Computed values

* Li$_{2}$AuSb in F-43m: DFT (r2SCAN) ε$_{2}$^inter(3 eV) 14, ε$_{2}$^inter(5 eV) 7.4
* La$_{3}$AuAl$_{3}$Sn$_{2}$ in P-62m: DFT (r2SCAN) ε$_{2}$^inter(3 eV) 17, ε$_{2}$^inter(5 eV) 6.3
* ScAg$_{8}$Al$_{4}$ in I4/mmm: DFT (r2SCAN) ε$_{2}$^inter(3 eV) 15, ε$_{2}$^inter(5 eV) 4.4
* Mg$_{7}$Pd$_{2}$Zn$_{2}$ in C2/m: DFT (r2SCAN) ε$_{2}$^inter(3 eV) 7.4, ε$_{2}$^inter(5 eV) 2.7
* Sc$_{3}$AuAl$_{3}$Ge$_{2}$ in P-62m: DFT (r2SCAN) ε$_{2}$^inter(0.5 eV) 48, ε$_{2}$^inter(0.75 eV) 30, ε$_{2}$^inter(1 eV) 29, ε$_{2}$^inter(1.25 eV) 22, ε$_{2}$^inter(1.5 eV) 24, ε$_{2}$^inter(2 eV) 20
* BaLaMg$_{10}$ in Pmmm: DFT (r2SCAN) ε$_{2}$^inter(0.5 eV) 65, ε$_{2}$^inter(0.75 eV) 44, ε$_{2}$^inter(1 eV) 40, ε$_{2}$^inter(1.25 eV) 34, ε$_{2}$^inter(1.5 eV) 34, ε$_{2}$^inter(2 eV) 17
* BaCu$_{2}$Zn$_{5}$ in Immm: DFT (r2SCAN) ε$_{2}$^inter(0.5 eV) 100, ε$_{2}$^inter(0.75 eV) 58, ε$_{2}$^inter(1 eV) 46, ε$_{2}$^inter(1.25 eV) 37, ε$_{2}$^inter(1.5 eV) 27, ε$_{2}$^inter(2 eV) 14
* Ba$_{5}$La$_{3}$S$_{8}$ in R-3m: r2SCAN+rVV10 ε$_{2}$^inter(3 eV) 0.15, ε$_{2}$^inter(5 eV) 4.7